[PBEsol] Tl2As (#189): ΔHf = 0.07 eV/atom